Computed values

At the transition-state theory on ωB97M-V//r2SCAN+rVV10 level, the reaction [C4H9S]* + Ru(tmm)(CO)3 → [C4H9S]Ru(tmm)(CO)2* + CO (Ru(tmm)(CO)3 = tricarbonyl(trimethylenemethane)ruthenium) at a full inhibitor layer of butanethiol (bound by BuSH + F* → C4H9S* + HF; 4.2 per nm²) on HfO2 (amorphous, 6.7 surface F per nm²) (1.19 nm² slab cell, gas phase at 10 Pa) (remark: not checked against measurements; an unconfirmed saddle; one patch of a glass that a learned potential made; the slab has a lower form; with estimated vibrations) shows an E_a(from adsorbed state, 250 °C) in the Arrhenius rate law of 2.11 eV, a log10 of the forward rate constant from the adsorbed state (s⁻¹) at 250 °C of -7.7, a decadic logarithm of the reverse reaction rate constant, k in s⁻¹, at 250 °C of 8.2 and a log10 of the reaction probability at 250 °C of -19.0.

According to transition-state theory on optB88-vdW//r2SCAN+rVV10, the reaction Ni(dmap)2 → C10H23N2NiO2* + H* (by C-H scission; Ni(dmap)2 = bis(1-dimethylamino-2-propoxo)nickel) on Ru (0001), bare (1.57 nm² slab cell, gas phase at 10 Pa) (remark: r2SCAN+rVV10 missed its lab check on sticking probabilities; its electronic state is in doubt; with estimated vibrations) has a decadic logarithm of the reverse reaction rate constant, k in s⁻¹, at 250 °C of 1.1.

At the rev-vdW-DF2//r2SCAN+rVV10 level, the reaction [C8H17S]* + Ru(tmm)(CO)3 → [C8H17S]Ru(tmm)(CO)2* + CO (Ru(tmm)(CO)3 = tricarbonyl(trimethylenemethane)ruthenium) at a full inhibitor layer of 1-octanethiol (bound by OctSH → C8H17S* + ½ H2; 5.6 per nm²), less one molecule per cell, on bare TiN(100) (1.78 nm² cell) (remark: not checked against measurements; from a constrained structure, not a true saddle; the reference layer relaxed to a lower form) shows a transition-state energy relative to the separated reactants of 3.10 eV.

According to transition-state theory on r2SCAN+rVV10, tetrakis(dimethylamido)hafnium adsorbed on a full inhibitor layer of (dimethylamino)dimethyl(octyl)silane (bound by SiMe2(nOct)(NMe2) → SiC11H26N* + CH3*; 1.3 per nm²) on W (110), bare (simulation cell cross-section 1.48 nm²) (remark: not checked against measurements; with estimated vibrations) has an activation energy for molecular desorption from the Arrhenius equation at 250 °C of 0.64 eV, a log10(ν_des / s⁻¹) for desorption of the intact molecule at 250 °C of 19.1, a log10 of the first-order rate constant for molecular desorption in s⁻¹ at 150 °C of 11.4 and a log10 of the first-order rate constant for molecular desorption in s⁻¹ at 250 °C of 12.9.

According to optB88-vdW//r2SCAN+rVV10, (1,3-cyclohexadiene)(methylcyclopentadienyl)iridium adsorbed on a full inhibitor layer of aniline (bound by aniline → C6H6N* + ½ H2; 5.4 per nm²) on Cu (111), bare (simulation cell cross-section 1.48 nm²) (remark: not checked against measurements) has a ΔE_ads for the molecularly adsorbed state (negative = stable) of -0.65 eV.

At the HSE06-D3(BJ)//r2SCAN+rVV10 level, the reaction O-H* + AlH3(NMe3) → O-AlH2(NMe3)* + H2 (AlH3(NMe3) = trihydrido(trimethylamine)aluminium) at a full inhibitor layer of (dimethylamino)trimethylsilane (bound by SiMe3(NMe2) + H* → SiC3H9* + C2H7N; 2.8 per nm²) on a-SiO2 with an OH site density of 4.1 sites/nm² (simulation cell cross-section 1.45 nm²) (remark: not checked against measurements; one patch of a glass that a learned potential made; the slab has a lower form) shows a transition-state energy relative to the separated reactants of 0.78 eV, an E_a from the adsorbed state of 1.26 eV, a change in transition-state energy due to the inhibitor (inhibited − uninhibited, most favorable site on each) of 1.55 eV, a ΔE_r for forming the adsorbed products from the non-interacting reactants of -0.72 eV and a net reaction energy with reactants and products at infinite separation of -0.62 eV.